Computed values

PBEsol on r2SCAN+rVV10 geometries run on free-standing ZrO2 slab (parent phase: tetragonal P42/nmc, orientation: (101), cation layers: 6), subsurface-doped with 1 Si for Zr per 91 Å² cell (second cation layer), 1×2, clean, cell for indices 3.6 × 3.6 × 5.2 Å (remark: not checked against measurements) finished: silicon doping energy ΔE for film + SiO2 (α-cristobalite) → doped film + ZrO2 (monoclinic) = 0.557 eV per Si, Δ(E_vac,near − E_vac,far) on doping (faces near to and far from the dopants) = 0.07 eV